Computed values

r²SCAN with HSE06 band edges run on CdCu2GeSe2S2 (No. 5), fluorine on the sulfur site (F_S), in the growth that favours it most finished: formation energy with Fermi level in mid gap = 1.17 eV